First-principles data

## S at the Σ11 (113)[1-10] symmetric tilt grain boundary in fcc Ag, one solute atom per 0.70 nm²
r2SCAN results
remark: this method missed its lab check
solute binding energy at the most stable site relative to a substitutional site in bulk Ag, negative if bound: -0.09 eV